* a bilayer of GaSe-type GaInS2 (S-In-Ga-S from the bottom) on PtSe2 in AbC AccA stacking, sites lettered from the bottom, anions in capitals, strained to a common lattice: r²SCAN+rVV10 (remark: not checked against measurements) E_VBM relative to the top-surface vacuum level, at k = Γ + 0.25(K − Γ) -5.439 eV, layer-resolved VBM weight (layer 1, numbered bottom to top) 82 %, layer-resolved VBM weight (layer 2, numbered bottom to top) 18 %, vacuum-aligned CBM (top-side vacuum, 0.48 of the way from Γ to M) -3.886 eV, layer 1 character of the conduction-band minimum (bottom layer = 1) 94 %, layer 2 character of the conduction-band minimum (bottom layer = 1) 6 %